Simulation summary

Q: What does harmonic transition-state theory on optB88-vdW//rev-vdW-DF2 give for the reaction SiHCl3* → SiHCl2* + Cl* on Co/Si-terminated CoSi(100) precovered with 3.2 Me-amd per nm² (1.56 nm² cell, Me-amd: N,N'-dimethylacetamidinate) (remark: the same calculation in rev-vdW-DF2 missed its lab check on clean surfaces' barriers; the layer has a lower arrangement that the search missed; the barrier may be too low, as DFT didn't follow the whole path)?
A: The log10(k1/s⁻¹), forward step, T = 200 °C is 8.1, the log10(k1/s⁻¹), forward step, T = 300 °C is 9.0, the log10(k1/s⁻¹), forward step, T = 400 °C is 9.7 and the base-10 logarithm of the reaction probability per incident gas molecule at 300 °C, if not blocked by the layer is -1.0.

Q: What does harmonic transition-state theory on optB88-vdW//rev-vdW-DF2 give for the reaction SiH(CH3)3* → SiH(CH3)2* + CH3* on Mo(110) precovered with 7.1 CH3 per nm² (1.12 nm² cell) (remark: the same calculation in rev-vdW-DF2 missed its lab check on clean surfaces' barriers; the layer rearranges into a higher form than its reference, and a lower one may exist; only an estimate, as no saddle converged; may be too fast, as any rise to the separated fragments isn't counted)?
A: The log10(k1/s⁻¹), forward step, T = 200 °C is -15.0, the log10(k1/s⁻¹), forward step, T = 300 °C is -10.7, the log10(k1/s⁻¹), forward step, T = 400 °C is -7.7 and the base-10 logarithm of the reaction probability per incident gas molecule at 300 °C, if not blocked by the layer is -22.8.

Q: What does harmonic transition-state theory on RPBE//rev-vdW-DF2 give for the reaction cyclo[C(CHCHO)CHCHCHCH]* → cyclo[C(CHCO)CHCHCHCH]* + H* on Rh(100)?
A: The log10(k1/s⁻¹), forward step, T = 200 °C is 7.9, the log10(k1/s⁻¹), forward step, T = 300 °C is 8.9, the log10(k1/s⁻¹), forward step, T = 400 °C is 9.5, the log10 of the reverse rate constant in s⁻¹ at 300 °C, per site at unit coverages is 8.0 and the log10 of the reaction probability per gas-surface collision at 300 °C is 0.0.

Q: What does harmonic transition-state theory on optB88-vdW//rev-vdW-DF2 give for the reaction Sc(cyclo[C(CH2)CHCHCHCH])* → Sc* + cyclo[C(CH2)CHCHCHCH]* on Sc/Si-terminated ScSi(010) (axes c < a < b) (remark: the same calculation in rev-vdW-DF2 missed its lab check on barriers)?
A: The log10(k1/s⁻¹), forward step, T = 200 °C is -2.8, the log10(k1/s⁻¹), forward step, T = 300 °C is 0.0, the log10(k1/s⁻¹), forward step, T = 400 °C is 1.9 and the log10 of the reverse rate constant in s⁻¹ at 300 °C, per site at unit coverages is 8.1.

Task: estimate the harmonic transition-state theory on r2SCAN+rVV10//rev-vdW-DF2 result for the reaction Ta(N(CH3)2)5(NH3)* → Ta(N(CH3)2)4(NH3)* + N(CH3)2* on N-terminated ε-TaN(10-11) (remark: the same calculation in rev-vdW-DF2 missed its lab check on barriers).
Answer: log10(k1/s⁻¹), forward step, T = 200 °C 12.4, log10(k1/s⁻¹), forward step, T = 300 °C 12.5, log10(k1/s⁻¹), forward step, T = 400 °C 12.5 and log10 of the reverse rate constant in s⁻¹ at 300 °C, per site at unit coverages -13.8

Q: What does harmonic transition-state theory on r2SCAN+rVV10//rev-vdW-DF2 give for the conversion of adsorbed NH3 and adsorbed oxygen into adsorbed NH2 and adsorbed OH on Al/Ru-terminated RuAl(110) (remark: the same calculation in rev-vdW-DF2 missed its lab check on barriers; the barrier may be too low, as DFT didn't follow the whole path; the slab's lower magnetic state isn't used)?
A: The log10(kf/s⁻¹) at 200 °C, per site at unit coverages is 0.2, the log10(kf/s⁻¹) at 300 °C, per site at unit coverages is 2.2, the log10(kf/s⁻¹) at 400 °C, per site at unit coverages is 3.7 and the log10 of the reverse rate constant in s⁻¹ at 300 °C, per site at unit coverages is 6.4.

Q: What does harmonic transition-state theory on optB88-vdW//rev-vdW-DF2 give for the reaction (CH3)2NNH2* → N(CH3)2* + NH2* on Ru(0001) precovered with 9.8 O per nm² (1.02 nm² cell) (remark: the same calculation in rev-vdW-DF2 missed its lab check on clean surfaces' barriers; may be too fast, as any rise to the separated fragments isn't counted)?
A: The log10(k1/s⁻¹), forward step, T = 200 °C is 7.6, the log10(k1/s⁻¹), forward step, T = 300 °C is 8.7 and the log10(k1/s⁻¹), forward step, T = 400 °C is 9.5.

Q: What does harmonic transition-state theory on optB88-vdW//rev-vdW-DF2 give for AlH2(C5H5)(ads) → AlH(C5H5)(ads) + H(ads) on RhAl(110) with mixed Al/Rh termination (remark: the same calculation in rev-vdW-DF2 missed its lab check on barriers; an adsorbate's ring lies on the surface, and has nearly left its metal)?
A: The log10(k1/s⁻¹), forward step, T = 200 °C is 12.6, the log10(k1/s⁻¹), forward step, T = 300 °C is 12.7, the log10(k1/s⁻¹), forward step, T = 400 °C is 12.8 and the log10 of the reverse rate constant in s⁻¹ at 300 °C, per site at unit coverages is 12.6.